Simulation summary

In-Zn-O in the amorphous phase (In:Zn at. ratio 2:1), O atom (neighbours Zn at 1.88 Å (which has 4 O), Zn at 2.01 Å (5 O), In at 2.12 Å (6 O); 2.95 Å from the defect) at an O vacancy (charge +2; the missing O was bonded to 2 In and 1 Zn; nearest metals In at 2.1 Å, Zn at 2.4 Å, In at 3.0 Å, Zn at 3.0 Å and In at 3.2 Å), spectrum broadened by 1 eV, photon energies calibrated using the experimental ZnO peak by r2SCAN with half a core hole (remark: not checked against measurements; a learned potential made the glass; includes a lasting rearrangement of the glass) -> peak absorption cross section at the oxygen K edge (1st peak out of 4) 1.07 Mb, σ_abs at O K-edge peak 2 of 4 0.82 Mb, maximum cross-section of the 3rd of 4 peaks in the O K-edge absorption spectrum 0.65 Mb, O K-edge NEXAFS peak height (absolute cross section, 4th of 4 peaks) 0.55 Mb
Ga-Zn-O in the amorphous phase (Ga:Zn at. ratio 1:1), O atom (neighbours Ga at 1.81 Å (which has 4 O), Ga at 1.83 Å (4 O), Zn at 2.04 Å (4 O); 2.28 Å from the defect) at an O vacancy (charge +2; the missing O was bonded to 1 Ga and 3 Zn; nearest metals Zn at 2.0 Å, Zn at 2.3 Å, Zn at 2.5 Å, Ga at 3.2 Å and Ga at 3.2 Å), spectrum broadened by 1 eV, photon energies calibrated using the experimental ZnO peak by LAK with a full core hole on r2SCAN geometries (remark: not checked against measurements; a learned potential made the glass; includes a lasting rearrangement of the glass) -> peak absorption cross section at the oxygen K edge (1st peak out of 5) 0.85 Mb, σ_abs at O K-edge peak 2 of 5 0.88 Mb, maximum cross-section of the 3rd of 5 peaks in the O K-edge absorption spectrum 0.70 Mb, O K-edge NEXAFS peak height (absolute cross section, 4th of 5 peaks) 0.69 Mb, O K-edge NEXAFS peak height (absolute cross section, 5th of 5 peaks) 0.41 Mb
Ga-Zn-O in the amorphous phase (Ga:Zn at. ratio 1:5), O atom (neighbours Ga at 1.89 Å (which has 4 O), Zn at 1.97 Å (3 O), Zn at 2.06 Å (4 O), Zn at 2.28 Å (5 O); 2.22 Å from the defect) at an O vacancy (charge +2; the missing O was bonded to 4 Zn; nearest metals Zn at 2.1 Å, Zn at 2.4 Å, Zn at 2.6 Å, Zn at 3.0 Å and Ga at 3.2 Å), spectrum broadened by 1 eV, photon energies calibrated using the experimental ZnO peak by LAK with a full core hole on r2SCAN geometries (remark: not checked against measurements; a learned potential made the glass; includes a lasting rearrangement of the glass) -> peak absorption cross section at the oxygen K edge (1st peak out of 5) 1.14 Mb, σ_abs at O K-edge peak 2 of 5 1.05 Mb, maximum cross-section of the 3rd of 5 peaks in the O K-edge absorption spectrum 0.76 Mb, O K-edge NEXAFS peak height (absolute cross section, 4th of 5 peaks) 0.42 Mb, O K-edge NEXAFS peak height (absolute cross section, 5th of 5 peaks) 0.46 Mb
glassy Ga2O3, O atom (neighbours Ga at 1.86 Å (which has 5 O), Ga at 1.88 Å (4 O), Ga at 2.01 Å (4 O); 2.1 Å from the defect) at an O vacancy (charge +2; the missing O was bonded to 3 Ga; nearest metals Ga at 1.9 Å, Ga at 2.2 Å, Ga at 2.9 Å, Ga at 3.0 Å and Ga at 3.2 Å), spectrum broadened by 1 eV, photon energies calibrated using the experimental ZnO peak by LAK with a full core hole on r2SCAN geometries (remark: not checked against measurements; a learned potential made the glass; includes a lasting rearrangement of the glass) -> peak absorption cross section at the oxygen K edge (1st peak out of 4) 1.39 Mb, σ_abs at O K-edge peak 2 of 4 0.72 Mb, maximum cross-section of the 3rd of 4 peaks in the O K-edge absorption spectrum 0.55 Mb, O K-edge NEXAFS peak height (absolute cross section, 4th of 4 peaks) 0.59 Mb
amorphous In-Ga oxide (In:Ga = 2:1), O atom (neighbours In at 2.12 Å (which has 5 O), In at 2.13 Å (5 O), Ga at 2.20 Å (5 O), In at 2.38 Å (6 O); 2.22 Å from the defect) at an O vacancy (charge +2; the missing O was bonded to 4 In; nearest metals In at 2.2 Å, In at 2.3 Å, In at 2.3 Å, In at 2.5 Å and In at 3.6 Å), 1 eV broadening, energy scale calibrated to ZnO's measured peak by r2SCAN with half a core hole (remark: not checked against measurements; a learned potential made the glass) -> peak absorption cross section at the oxygen K edge (1st peak out of 3) 1.00 Mb, σ_abs at O K-edge peak 2 of 3 1.02 Mb, maximum cross-section of the 3rd of 3 peaks in the O K-edge absorption spectrum 0.41 Mb
amorphous mixed oxide of indium, gallium and zinc in the atomic proportions 2:3:1, O atom (neighbours Ga at 1.91 Å (which has 5 O), In at 2.05 Å (5 O), In at 2.05 Å (5 O)), quenched structure 4, no defects, broadening of 1 eV, energy axis shifted so the ZnO peak matches experiment by r2SCAN with half a core hole (remark: not checked against measurements; a learned potential made the glass) -> peak absorption cross section at the oxygen K edge (1st peak out of 3) 0.90 Mb, σ_abs at O K-edge peak 2 of 3 1.39 Mb, maximum cross-section of the 3rd of 3 peaks in the O K-edge absorption spectrum 0.41 Mb
reduced-density amorphous InGaZnO4 (ρ = 4.75 g cm⁻³), O atom (neighbours In at 2.08 Å (which has 5 O), In at 2.16 Å (6 O), In at 2.17 Å (5 O)), quenched structure 5, no defects, broadening of 1 eV, energy axis shifted so the ZnO peak matches experiment by LAK with a full core hole on r2SCAN geometries (remark: not checked against measurements; a learned potential made the glass) -> peak absorption cross section at the oxygen K edge (1st peak out of 3) 0.88 Mb, σ_abs at O K-edge peak 2 of 3 0.65 Mb, maximum cross-section of the 3rd of 3 peaks in the O K-edge absorption spectrum 0.44 Mb
amorphous mixed oxide of indium, gallium and zinc in the atomic proportions 2:1:3, O atom (neighbours Ga at 1.84 Å (which has 4 O), Zn at 1.90 Å (4 O), Ga at 1.97 Å (5 O)), quenched structure 5, no defects, broadening of 1 eV, energy axis shifted so the ZnO peak matches experiment by LAK with a full core hole on r2SCAN geometries (remark: not checked against measurements; a learned potential made the glass) -> peak absorption cross section at the oxygen K edge (1st peak out of 3) 0.93 Mb, σ_abs at O K-edge peak 2 of 3 0.64 Mb, maximum cross-section of the 3rd of 3 peaks in the O K-edge absorption spectrum 0.47 Mb
amorphous mixed oxide of indium, gallium and zinc in the atomic proportions 10:1:1, O atom (neighbours In at 2.05 Å (which has 6 O), In at 2.10 Å (5 O), In at 2.10 Å (5 O); 2.07 Å from the defect) at an O vacancy (charge +2; the missing O was bonded to 3 In; nearest metals In at 1.8 Å, In at 2.4 Å, In at 2.5 Å, In at 3.2 Å and In at 3.3 Å), spectrum broadened by 1 eV, photon energies calibrated using the experimental ZnO peak by r2SCAN with a full core hole (remark: not checked against measurements; a learned potential made the glass) -> peak absorption cross section at the oxygen K edge (1st peak out of 6) 0.85 Mb, σ_abs at O K-edge peak 2 of 6 0.82 Mb, maximum cross-section of the 3rd of 6 peaks in the O K-edge absorption spectrum 0.56 Mb, O K-edge NEXAFS peak height (absolute cross section, 4th of 6 peaks) 0.54 Mb, O K-edge NEXAFS peak height (absolute cross section, 5th of 6 peaks) 0.54 Mb, O K-edge NEXAFS peak height (absolute cross section, 6th of 6 peaks) 0.54 Mb
amorphous mixed oxide of indium, gallium and zinc in the atomic proportions 1:1:2, O atom (neighbours Ga at 1.85 Å (which has 4 O), Zn at 1.92 Å (5 O), In at 2.04 Å (5 O); 3.28 Å from the defect) at an O vacancy (charge 0; the missing O was bonded to 1 In, 1 Ga and 2 Zn; nearest metals Ga at 1.6 Å, In at 1.6 Å, Zn at 2.7 Å, Zn at 2.9 Å and Ga at 3.1 Å), spectrum broadened by 1 eV, photon energies calibrated using the experimental ZnO peak by r2SCAN with half a core hole (remark: not checked against measurements; a learned potential made the glass) -> peak absorption cross section at the oxygen K edge (1st peak out of 4) 0.74 Mb, σ_abs at O K-edge peak 2 of 4 0.99 Mb, maximum cross-section of the 3rd of 4 peaks in the O K-edge absorption spectrum 0.80 Mb, O K-edge NEXAFS peak height (absolute cross section, 4th of 4 peaks) 0.53 Mb
In-Ga-O in the amorphous phase (In:Ga at. ratio 1:1), O atom (neighbours Ga at 1.87 Å (which has 5 O), In at 2.13 Å (6 O), In at 2.20 Å (6 O), In at 2.31 Å (6 O)), quenched structure 7, no defects, broadening of 1 eV, energy axis shifted so the ZnO peak matches experiment by r2SCAN with half a core hole (remark: not checked against measurements; a learned potential made the glass) -> peak absorption cross section at the oxygen K edge (1st peak out of 3) 1.35 Mb, σ_abs at O K-edge peak 2 of 3 0.73 Mb, maximum cross-section of the 3rd of 3 peaks in the O K-edge absorption spectrum 0.77 Mb
amorphous In-Ga oxide (In:Ga = 1:5), O atom (neighbours Ga at 1.81 Å (which has 4 O), Ga at 1.86 Å (4 O), Ga at 1.93 Å (5 O)), defect-free, quenched sample 5, 1 eV broadening, energy scale calibrated to ZnO's measured peak by r2SCAN with a full core hole (remark: not checked against measurements; a learned potential made the glass) -> peak absorption cross section at the oxygen K edge (1st peak out of 3) 1.13 Mb, σ_abs at O K-edge peak 2 of 3 1.02 Mb, maximum cross-section of the 3rd of 3 peaks in the O K-edge absorption spectrum 0.48 Mb
amorphous mixed oxide of indium, gallium and zinc in the atomic proportions 2:1:1, mean spectrum of 8 random O atoms, quenched structure 6, no defects, broadening of 1 eV, energy axis shifted so the ZnO peak matches experiment by r2SCAN with half a core hole (remark: not checked against measurements; a learned potential made the glass) -> peak absorption cross section at the oxygen K edge (1st peak out of 2) 1.00 Mb, σ_abs at O K-edge peak 2 of 2 0.90 Mb
amorphous mixed oxide of indium, gallium and zinc in the atomic proportions 4:2:3, O atom (neighbours Ga at 1.91 Å (which has 4 O), Zn at 2.03 Å (4 O), In at 2.11 Å (4 O), In at 2.22 Å (5 O); 2.43 Å from the defect) at an O vacancy (charge +2; the missing O was bonded to 2 In, 1 Ga and 1 Zn; nearest metals In at 2.0 Å, Zn at 2.3 Å, Ga at 2.3 Å, In at 2.7 Å and In at 3.4 Å), spectrum broadened by 1 eV, photon energies calibrated using the experimental ZnO peak by r2SCAN with half a core hole (remark: not checked against measurements; a learned potential made the glass; the structure isn't a minimum in HSE06) -> peak absorption cross section at the oxygen K edge (1st peak out of 2) 1.10 Mb, σ_abs at O K-edge peak 2 of 2 0.68 Mb
amorphous mixed oxide of indium, gallium and zinc in the atomic proportions 3:2:1, O atom (neighbours Ga at 1.84 Å (which has 4 O), In at 2.12 Å (5 O), In at 2.21 Å (6 O); 2.47 Å from the defect) at an O vacancy (charge 0; the missing O was bonded to 2 In and 2 Ga; nearest metals Ga at 1.7 Å, Ga at 1.8 Å, In at 2.0 Å, In at 2.4 Å and In at 3.5 Å), spectrum broadened by 1 eV, photon energies calibrated using the experimental ZnO peak by r2SCAN with a full core hole (remark: not checked against measurements; a learned potential made the glass; includes a lasting rearrangement of the glass) -> peak absorption cross section at the oxygen K edge (1st peak out of 2) 1.15 Mb, σ_abs at O K-edge peak 2 of 2 0.78 Mb
In-Ga-O in the amorphous phase (In:Ga at. ratio 1:2), mean spectrum of 64 random O atoms, no defects, spectrum broadened by 1 eV and calibrated in energy to the experimental ZnO peak by r2SCAN with half a core hole (remark: not checked against measurements; a learned potential made the glass) -> σ_peak of the O K-edge absorption (single peak) 0.93 Mb